First-principles data

| Formula | Symmetry | Functional | Result |
|---|---|---|---|
| NiPdS4 | C2/c | r2SCAN+rVV10 | interband imaginary permittivity ε″ at 0.5 eV 2.4; interband imaginary permittivity ε″ at 0.75 eV 7.2; interband imaginary permittivity ε″ at 1 eV 15; interband imaginary permittivity ε″ at 1.25 eV 15; interband imaginary permittivity ε″ at 1.5 eV 19; interband imaginary permittivity ε″ at 2 eV 8.9 |
| Mg5Pt | Cmcm | r2SCAN | interband imaginary permittivity ε″ at 3 eV 4.4; interband imaginary permittivity ε″ at 5 eV 1.9 |
| ScPtAg2 | I4/mmm | r2SCAN | interband imaginary permittivity ε″ at 0.5 eV 8.5; interband imaginary permittivity ε″ at 0.75 eV 9.0; interband imaginary permittivity ε″ at 1 eV 12; interband imaginary permittivity ε″ at 1.25 eV 14; interband imaginary permittivity ε″ at 1.5 eV 14; interband imaginary permittivity ε″ at 2 eV 21 |
| Ti4AgAu | P4/mmm | r2SCAN | interband imaginary permittivity ε″ at 0.5 eV 36; interband imaginary permittivity ε″ at 0.75 eV 42; interband imaginary permittivity ε″ at 1 eV 33; interband imaginary permittivity ε″ at 1.25 eV 28; interband imaginary permittivity ε″ at 1.5 eV 39; interband imaginary permittivity ε″ at 2 eV 26 |
| SrLa2MgRu | P4/mmm | r2SCAN | interband imaginary permittivity ε″ at 3 eV 9.0; interband imaginary permittivity ε″ at 5 eV 4.7 |
| Ca3LaSn12 | P4/mmm | r2SCAN | interband imaginary permittivity ε″ at 3 eV 8.6; interband imaginary permittivity ε″ at 5 eV 5.5 |
| Au3Ge2 | Cmcm | r2SCAN | interband imaginary permittivity ε″ at 3 eV 9.9; interband imaginary permittivity ε″ at 5 eV 5.3 |
| Rh4ZnAl5 | P4/mmm | r2SCAN | interband imaginary permittivity ε″ at 3 eV 12; interband imaginary permittivity ε″ at 5 eV 6.7 |
| La3PTe2 | C2/c | r2SCAN+rVV10 | interband imaginary permittivity ε″ at 3 eV 4.9; interband imaginary permittivity ε″ at 5 eV 8.8 |
| Y3Pd2 | P4/mbm | r2SCAN | interband imaginary permittivity ε″ at 0.5 eV 98; interband imaginary permittivity ε″ at 0.75 eV 53; interband imaginary permittivity ε″ at 1 eV 36; interband imaginary permittivity ε″ at 1.25 eV 28; interband imaginary permittivity ε″ at 1.5 eV 24; interband imaginary permittivity ε″ at 2 eV 15 |
| Cs2SrInSb2 | Ibam | r2SCAN+rVV10 | interband imaginary permittivity ε″ at 0.5 eV 0.24; interband imaginary permittivity ε″ at 0.75 eV 0.44; interband imaginary permittivity ε″ at 1 eV 4.1; interband imaginary permittivity ε″ at 1.25 eV 7.1; interband imaginary permittivity ε″ at 1.5 eV 4.5; interband imaginary permittivity ε″ at 2 eV 8.1 |
| ScRuIrSi | F-43m | r2SCAN | interband imaginary permittivity ε″ at 3 eV 12; interband imaginary permittivity ε″ at 5 eV 21 |